Calculated properties

| Crystal | Case | Method | Remark | Result |
|---|---|---|---|---|
| CH3F* → CH3* + F* on Mo(321) | - | harmonic transition-state theory on optB88-vdW//rev-vdW-DF2 | the same calculation in rev-vdW-DF2 missed its lab check on barriers | lg(k_fwd/s⁻¹) at 200 °C 8.1; lg(k_fwd/s⁻¹) at 300 °C 8.7; lg(k_fwd/s⁻¹) at 400 °C 9.1; 300 °C reverse rate constant per site at unit coverages, log10(k/s⁻¹) -16.3; log10 of the probability of reaction per surface impingement from the gas at 300 °C -1.6 |
| the reaction Ru(cymene)* + O* → Ru* + cyclo[C(CH(CH3)2)CH(O)CHC(CH3)CHCH]* on Ru(0001) | cymene: p-cymene | harmonic transition-state theory on r²SCAN+rVV10//rev-vdW-DF2 | the same calculation in rev-vdW-DF2 missed its lab check on barriers; the saddle is only one stage's, and another may be higher; DFT didn't follow the whole path | log10(kf/s⁻¹) at 200 °C, per site at unit coverages -10.5; log10(kf/s⁻¹) at 300 °C, per site at unit coverages -6.6; log10(kf/s⁻¹) at 400 °C, per site at unit coverages -3.9; 300 °C reverse rate constant per site at unit coverages, log10(k/s⁻¹) 4.4 |
| CH3Cl* → CH3* + Cl* on Rh(111) | - | harmonic transition-state theory on rev-vdW-DF2 | this method missed its lab check on barriers | lg(k_fwd/s⁻¹) at 200 °C 5.3; lg(k_fwd/s⁻¹) at 300 °C 6.7; lg(k_fwd/s⁻¹) at 400 °C 7.7; 300 °C reverse rate constant per site at unit coverages, log10(k/s⁻¹) -3.9; log10 of the probability of reaction per surface impingement from the gas at 300 °C -3.5 |
| the reaction SiH3OC(CH3)(CHC(CH3)(O))* → SiH2OC(CH3)(CHC(CH3)(O))* + H* on Ir(211) | - | harmonic transition-state theory on optB88-vdW//rev-vdW-DF2 | the same calculation in rev-vdW-DF2 missed its lab check on barriers; a lower, chelated state may have been missed; it probably has a faster way to split; the saddle is mainly another motion than the bond's breaking | lg(k_fwd/s⁻¹) at 200 °C 9.9; lg(k_fwd/s⁻¹) at 300 °C 10.2; lg(k_fwd/s⁻¹) at 400 °C 10.5 |